When W(Hf)-Zr(Hf) in baddeleyite-type hafnium dioxide (charge +1, spin 1/2, about C1 symmetry, nucleus: Zr with 7 O at 2.04 to 2.29 Å, part of the defect, 3.45 Å from the atom with the most spin) is calculated with PBEsol on HSE06 geometries, the spin density integrated over the atom's Voronoi cell is 0.002 electrons.